Computed values

r2SCAN+rVV10 on rescaled rev-vdW-DF2 geometries predicts that inward diffusion of Si on N-terminated ε-TaN (10-11) (1.2 Si atoms/nm², from its most stable site on the surface to that 2.15 to 4.3 Å deep) (remark: not checked against measurements; the saddle leads to a state with a displaced host atom) has an overall barrier (without zero-point energy) of 8.91 eV.

RPBE on rescaled rev-vdW-DF2 geometries gives out-diffusion of silicon at the (110) face of tantalum (1.6 Si atoms/nm², from its most stable site 2.15 to 4.3 Å deep to that on the surface) (remark: not checked against measurements; metastable, as a structure with a displaced host atom lies over 1 eV lower; the saddle leads to a state with a displaced host atom; not the effective barrier, as the route passes a lower minimum that would trap the atom) an energy of the saddle point relative to the starting site (without zero-point energy) of 1.14 eV.

DD-PBE0 on HSE06 geometries predicts that interstitial H in diamond-cubic Ge (Fd-3m) (at the measured lattice, charge 0, spin 1/2, about D3d symmetry, nucleus: Ge with 4 Ge at 2.44 to 2.45 Å, 7.66 Å from the atom with the most spin, mean of 6 alike) (remark: this charge is never the stable one; probably depends on the cell's size; the isotropic part lacks core polarization) has an isotropic ⁷³Ge hyperfine coupling a of -9.54 MHz and an axial ⁷³Ge hyperfine coupling b (A∥ = a + 2b) of -0.04 MHz.

r2SCAN+rVV10//rev-vdW-DF2 predicts that CH3CH2I(ads) → C2H5(ads) + I(ads) on Mo(110) at an I precoverage of 5.3 nm⁻² (1.12 nm² cell) (remark: the same calculation in rev-vdW-DF2 missed its lab check on clean surfaces' barriers; any barrier to entering the layer is left out) has an energy of the transition state relative to the gas-phase reactant of -0.17 eV.

HISS gives Ge on Si's site near the interface of SiO2 on Si0.75Ge0.25(001) strained to Si (1.2 Å into the amorphous SiO2 from interface 1, at a site bonded to 4 O, Fermi level at the VBM of Si0.75Ge0.25, against Ge and Si) (remark: one site in one model; not checked against measurements) a formation energy (charge 0) of 3.88 eV.

r2SCAN ΔSCF gives a Zn atom (with a share of the trapped electrons; neighbours O at 1.93, 2.00 and 2.05 Å; nearest metal Zn at 2.43 Å; 4.16 Å from the defect) at interstitial H (charge -1; as a hydroxyl; nearest metals Zn at 2.4 Å, Zn at 2.4 Å, Zn at 2.5 Å, Zn at 2.6 Å and Zn at 2.6 Å) in amorphous indium zinc oxide with an atomic In:Zn ratio of 1:5 (remark: not checked against measurements; a learned potential made the glass; it may ionize in a larger cell; metals trap two of the electrons, and in HSE06 such forms are almost never as stable as charge +1; includes a lasting rearrangement of the glass; without the cell's charged background, about 0.2 eV higher per unit of positive charge) a core-level Zn 2p binding-energy shift (relative to its element's mean in the defect-free film) of -0.21 eV.

PBEsol predicts that the band of the symmetric Hf-N stretch of N bonded to two C and Hf (mixed with the rock of CH3 bonded to N; symmetric N-C stretch of CH3 bonded to N; one mode per cell) at the reacting site after the step Si-H* + Hf(NMe2)4 → Si-Hf(NMe2)3* + HNMe2 on H-saturated Si0.5Ge0.5(100)-(2×1) with one H per dimerized surface atom (1.2 nm² cell) (remark: not checked against measurements; one random arrangement of the alloy; the product may have lower forms) has an infrared intensity (per cell, field normal to the surface) of 2.8 km/mol.

B3LYP-D4/C-PCM predicts that the aqueous cleavage of the Si-O bond of SiF3-OSi(OH)2F (a cluster model of SiO2) by water (helped by H3PO4) (3 further explicit waters, etchant at 1 mol/L, associative path) (remark: this method missed its lab check; rough, as its top isn't a saddle) has a Gibbs energy rise at 25 °C (between the two points that set ωB97M-V's barrier) of 29.6 kJ/mol.

r2SCAN+rVV10//rev-vdW-DF2 predicts that *CH3CH(CH2)OH → *CH3C(CH2)OH + *H over Pt(111) (remark: not checked against measurements) has a reaction energy (each species adsorbed separately) of -0.45 eV.

HISS + one-dimensional multiphonon theory with HSE06 coupling predicts that Pt on Si's site next to S on Si's site in diamond cubic Si (Fd-3m) (net spin 1 μB at charge +1 and 2 μB at charge 0) (remark: the spin is unsure; from an extrapolated curve; other routes probably dominate; such values missed their lab check badly, and real capture can be far faster) has a direct multiphonon capture cross-section at 300 K (electron capture at charge +1) of 1e-18 cm² and a direct multiphonon capture cross-section at 300 K (hole capture at charge 0) of 2.3e-24 cm².

harmonic transition-state theory on RPBE//rev-vdW-DF2 predicts that the reaction Co(tmeda)Cl2* + O* → Co(CH3N(CH3)CH2CHN(CH3)CH3)Cl2* + OH* on Co(0001) (tmeda: tetramethylethylenediamine) (remark: a bond is so stretched that an adsorbate may be little more than its pieces; the barrier may be far too high, as the path may not begin at the reactant's lowest pose; further bonds break past the saddle) has a log10 of the forward rate constant in s⁻¹ (200 °C, per site at unit coverages) of -9.7, a log10 of the forward rate constant in s⁻¹ (300 °C, per site at unit coverages) of -5.4 and a log10 of the forward rate constant in s⁻¹ (400 °C, per site at unit coverages) of -2.4.

PBEsol on r2SCAN+rVV10 geometries predicts that the short-circuited TaC(111)/Pca2_1-HfO2(001)/TaC(111) heterostructure with each electrode terminated by its C plane (8 cation planes thick, rock-salt TaC strained to fit the film, single domain, polarization counted from cubic fluorite) (remark: the same calculation in r2SCAN+rVV10 missed its lab check; an electrode reconstructed; an interface reacted; includes any change in the interface's bonding) has a change in the electron barrier on polarization switching (pointing away from the electrode minus toward it) of -0.84 eV.

r2SCAN+rVV10 gives the reaction Si-O + HF → Si-F + H-O of one molecule with one Si-O bond in a-Na2Si2O5 (at one 1.67 Å bond picked as typical, with the attacked Si bonded to 4 O, and the leaving O to 2 Si at an angle of 128° to the bond, at the transition state) (remark: a learned potential made the glass; other bonds change too; the highest of 2 saddles) a distance from the attacked Si to the leaving O of 2.21 Å, a distance from the attacked Si to the molecule's F of 1.71 Å, a distance from the molecule's F to the transferred H of 1.89 Å and a distance from the leaving O to the transferred H of 0.97 Å.

PBEsol on HSE06 geometries gives Cr substituting for Ti in tetragonal strontium titanium oxide (I4/mcm, #140) (charge +1, spin 1/2, about C1 symmetry, nucleus: Ti with 6 O at 1.83 to 2.09 Å, 3.94 Å from the atom with the most spin) (remark: hardly checked against measurements for such a metal; some of the distortion may be the host's own) an isotropic ⁴⁷Ti hyperfine coupling a of 0.69 MHz and an axial ⁴⁷Ti hyperfine coupling b (A∥ = a + 2b) of -0.10 MHz.

r2SCAN+rVV10 predicts that a 5-atom Mn cluster on monolayer MoSe2 (remark: this method missed its lab check; reactions weren't searched for, so a lower one may exist) has an energy of a form that breaks surface bonds, relative to the lowest intact form of -2.14 eV.

r2SCAN-D4//ωB97X-D3(BJ) predicts that the gas-phase abstraction by CH3 from Cu(N,N'-dimethylacetamidinate), giving Cu(CH3NC(CH2)NCH3) + CH4 (Me-amd: N,N'-dimethylacetamidinate) (remark: the same calculation in ωB97M-V missed its lab check on transition metals' reaction enthalpies) has a reaction enthalpy at 298 K of -41.8 kJ/mol.